First-principles data

compound & space group & case & functional & remark & result & measured \\
\hline
SrFe2P4O14 & P-1 & biaxially strained by +3% in the (001) plane, cell otherwise fixed & vdW-DF-cx & not the ground state & largest spin moment on one atom 4.093 μB & - \\
ordered Na0.5Li0.5NbO3 & R3 & (0001) in-plane biaxial strain of +0.8% & GGA-PBE & - & lattice constant a 5.365 Å; lattice constant c 15.05 Å; density 4.140 g/cm³; mean distance to the nearest neighbour 1.979 Å; shortest distance from Li to its first shell of neighbours 2.251 Å; longest distance from Li to its first shell of neighbours 2.341 Å & - \\
RuCo intermetallic & P3m1 & under uniaxial strain of -0.8% in the [0001] direction & GGA-PBEsol & - & density of states within about 0.2 eV of the Fermi level 1.010 states/eV per atom; spin polarisation near the Fermi level -11.33 %; largest spin moment on one atom 1.370 μB; energy relative to the unstrained cell 1.092 meV/atom; uniaxial stress, positive in tension -3.598 GPa & - \\
ScTaPd6 intermetallic & P4/mmm & under uniaxial strain of +4.5% in the [001] direction & LDA & doubtful & density of states within about 0.2 eV of the Fermi level 0.227 states/eV per atom & - \\
Co3Fe intermetallic & Pm-3m & - & r²SCAN & - & density of states within about 0.2 eV of the Fermi level 0.588 states/eV per atom; mean Fermi velocity 4.924 10⁵ m/s; spin polarisation near the Fermi level -58.48 %; largest spin moment on one atom 2.880 μB & - \\
Ni & Fm-3m & - & GGA-PBEsol & - & bulk modulus 225 GPa & bulk modulus = 188 GPa (fcc, 0 K) \\
CuI & - & sheet, -3% uniaxial strain in its plane, at right angles to a shortest lattice vector & GLLB-SC & - & computed smallest direct gap 4.034 eV & - \\
ordered GeS0.25Se0.25Te0.5 & Pm & - & GGA-PBEsol & - & computed smallest direct gap 0.622 eV & - \\
ordered Sn0.2Ge0.8Se0.2Te0.8 & R3m & under uniaxial strain of +0.75% in the [0001] direction & GGA-PBEsol & - & mean transverse strain -0.178 % & - \\
Fe2Co3Ni3 intermetallic & P4mm & - & PET-OMat-S (machine-learned potential) & - & energy of formation -0.04 eV per atom & - \\
ordered NbAs0.5P0.5 & Imm2 & under uniaxial strain of +1.5% in the [001] direction & GGA-PBEsol & - & volume 16.4 Å³ per atom & - \\
indium gallium aluminum phosphide (In4GaAlP6) & P3m1 & - & GGA-PBEsol & - & energy of formation -0.27 eV per atom & - \\